crystalline TaAlC2/a-Al2O3 stack, with 7 interfacial O atoms per nm² by r2SCAN with HSE06 band edges (remark: a learned potential made the glass; doubtful) → Schottky barrier to the valence band 4.305 eV
4H-SiC with an a-Si0.5Ta0.5O1.93N0.21 overlayer by r2SCAN with hybrid band edges (remark: a learned potential made the glass) → valence band offset of 4H-SiC with respect to Si0.5Ta0.5O1.93N0.21 2.089 eV